Computed values

Crystal	Space group	Functional	Cell volume per atom [Å3/atom]
tetragonal Sr<sub>2</sub>Ca<sub>2</sub>Mg	I4/mmm	r2SCAN	43.4
cubic TaRu<sub>3</sub>	Pm-3m	PBEsol	14.3
PtNi3	I4/mmm	r2SCAN	11.9
Hg2Mg3STe4	Cm	r2SCAN	32.3
monoclinic WInO<sub>4</sub>	P2<sub>1</sub>/c	PBEsol	12.1
monoclinic K<sub>3</sub>Ba<sub>6</sub>BiSb<sub>2</sub>O<sub>3</sub>	C2/m	HSE06	30.9
Ga2BiSbO8	Cmmm	SevenNet-0 (machine-learned potential)	11.8
tetragonal GaAl<sub>2</sub>BN<sub>4</sub>	I-4	r2SCAN	9.4
rhombohedral Ru<sub>3</sub>Rh<sub>3</sub>Co	R3m	MACE-MPA-0 (machine-learned potential)	13.8
tetragonal Ti<sub>4</sub>TaAl<sub>5</sub>	P4/mmm	MACE-MPA-0 (machine-learned potential)	16.3
triclinic Cu<sub>2</sub>HgSiS<sub>2</sub>Se<sub>2</sub>	P1	r2SCAN	20.8
Pt2Au	P-3m1	PBEsol	15.6